crystal	functional	result	expt.
beta-Li3AsO4	DFT (PBE)	total magnetic moment per atom 0.00 μB per atom	-
orthorhombic TlCl	DFT (PBE)	mass per unit volume 5.91 g/cm^3; formation energy ΔEcp relative to the most competing phases 18 meV atom⁻¹; cohesion energy 2.75 eV/atom	TlCl (Pm-3m): density 7.02 g/cm³, cohesive energy 117.5 kcal/mol (298 K)